Computed values

At the rev-vdW-DF2 level, cyclo[CH(SiH)CHCHCHCH] adsorbed on Ru/Si-terminated CsCl-type RuSi(110) (remark: this method missed its lab check) shows an E_form (ref. SiH4(g), CH4(g), H2(g)) of 4.09 eV.

At the r²SCAN-D4//PBE0-D3(BJ) level, the gas-phase reaction TeH(NiPr2) → TeH(NHiPr) + propene (remark: not checked against measurements) shows a one-step enthalpic barrier at 298 K of 233.7 kJ mol⁻¹.